Calculated properties

compound & system & functional & remark & result \\
\hline
uncovered (0001) face of ruthenium & surface Ru atom (bonded to 9 Ru, and to Cl of the adsorbate; level with the adsorbate-free surface's top heavy atom; one of 6 alike) beside reacted InCl3 (split into ClIn (on Ru) and 2 × Cl (on Ru)), coverage 0.99 per nm² & r2SCAN on r2SCAN+rVV10 geometries & other products may be lower & ground-state QTAIM charge of Ru 0.08 e; QTAIM charge of Ru in the presence of the core hole, including the hole's charge -0.20 e; highest minus lowest initial-state Ru 3d5/2 core-level shift (CLS) among like atoms 0.06 eV \\
interstitial Ru in a-SiN:H with 20 at.% H & charge +1, mean over cells' lowest sites & DFT-r2SCAN & the glass is a bond-switching model & electrons lost by Ru according to Bader charge analysis 0.19 e; M_tot 1 μ_B \\